Simulation summary

Nb5VSn2 in P-4m2 by PET-OMAD-S (machine-learned potential) (remark: doubtful: the cell is unstable against strain in DFT) => bulk modulus B 154 GPa